Simulation summary

We ran PET-MAD-S 1.6 (machine-learned potential) on Tl substituting for K in KCuO (I4/mmm) (1 in 12) and found that its substitution energy is 1.60 eV.
We ran PBEsol on a Ga_Cu center in Cu3Sn (P63/mmc, hexagonal) (1 of 18 replaced) (remark: doubtful) and found that its substitution energy is 0.33 eV.
We ran PBEsol on a Cl_Se center (4-fold site) in zirconium diselenide (Pca21, orthorhombic) (1 of 16 replaced) (remark: doubtful) and found that its substitution energy is 0.01 eV.
We ran SOGGA on a Sn_Tl center in Y3Tl (R-3m, rhombohedral) (+0.75% biaxial strain in the (111) plane, 1/9 doping) and found that its substitution energy is -1.01 eV.
We ran r²SCAN on a Pb_Mg center in antifluorite magnesium silicide (1 of 16 replaced) and found that its substitution energy is 1.54 eV.
When a Cl_S center (next to 1 Hg and 3 Zn) in HgZnSSe (Cm, monoclinic) (1 of 9 replaced) is calculated with PET-OMat-S (machine-learned potential), the substitution energy is -0.39 eV.
When a Sn_Mo center in MAX-phase Mo2GaC (1 of 16 replaced) is calculated with r²SCAN, the substitution energy is 3.44 eV.
When a Sb_Te center (site 2 of 2) in Pt2SSe2Te (Pm, monoclinic) (1 of 4 replaced) is calculated with rVV10, the substitution energy is 0.01 eV.